## triclinic SnRbS3 (P-1)
DD-r2SCANH with spin-orbit coupling results
calculated band gap: 3.1 eV

## V5SiB2 (I4/mcm)
r2SCAN meta-GGA results
shear modulus: 187 GPa
Young's modulus: 445 GPa

## calcite-type vanadium(III) borate
HSE06 hybrid DFT results
free path beyond which half of the heat is carried at 300 K by the Boltzmann equation in HSE06: 45.5 nm
share of the heat-carrying phonons' scattering that is by four-phonon collisions at 300 K by the Boltzmann equation in HSE06: 3.2 %
share of the lattice thermal conductivity in HSE06 at 300 K that is left in grains of 50 nm: 50.4 %

## triclinic Li2Rb2GeO4 (P-1)
r2SCAN, at 300 K with vibrations results
volume at 300 K with vibrations by r2SCAN: 15.38 Å³ per atom

## orthorhombic ordered Ga0.75Al0.25N (Pmn21), (010) facet
r2SCAN meta-GGA results
ionization energy: 5.9 eV

## trigonal MnCd2Te3 (P3m1)
r2SCAN+rVV10 results
volume: 33 Å³ per atom

## rhombohedral SnZrO3 (R-3)
r2SCAN+rVV10 results
volume: 17 Å³ per atom

## trigonal Al2Co3Si (P-3m1), (01-12) facet
r2SCAN meta-GGA results
work function: 4.8 eV

## cubic tribarium tungstate (Ba3WO6) (Fm-3m)
a calculation of effective masses (r2SCAN on HSE06's structure, without spin-orbit coupling) results
density-of-states mass of the electrons: 1.68 mₑ
density-of-states mass of the holes: 13.45 mₑ
mean hole mass: 3.40 mₑ
electrons' least distance to the next band, among the states near their edge: 1.15 eV
electron mass in the lightest direction: 0.70 mₑ
electron mass in the heaviest direction: 0.70 mₑ

## Mn2Al (I4/mmm), (001) surface
r2SCAN meta-GGA results
surface energy: 1.9 J/m²

## monoclinic PtZnNa2O4 (P2/c), (10-1) facet
r2SCAN meta-GGA results
ionization energy: 4.7 eV

## orthorhombic La4SiO2 (Cmcm)
r2SCAN+rVV10 results
bulk modulus: 83 GPa